Simulation summary

N5ScZr4 [I4/m, tetragonal] | r2SCAN | net magnetization: 0.0 Bohr magnetons per atom
Ni9PPa2 [P-6m2, hexagonal] | r2SCAN | V/N: 13 Å³ per atom
B4Bi2KTa11 [Pmmm, orthorhombic] | r2SCAN | modulus of elasticity in shear: 73 GPa | E: 186 GPa
CaGe2Ru2 [I4/mmm, tetragonal] | r2SCAN | V/N: 18 Å³ per atom
ordered In0.5Ga0.5As [Pmn21, orthorhombic] | r²SCAN+rVV10 | modulus of elasticity in shear: 36 GPa | E: 92 GPa
BCTi2 [Cmcm, orthorhombic], (010) surface, slab: large | r2SCAN | E_ads(F) from r2SCAN: -2.51 eV
MgO3Zn2 [Cc, monoclinic] | r2SCAN | V/N: 12 Å³ per atom
Se2Y [P4/nmm, tetragonal] | r2SCAN | modulus of elasticity in shear: 38 GPa | E: 100 GPa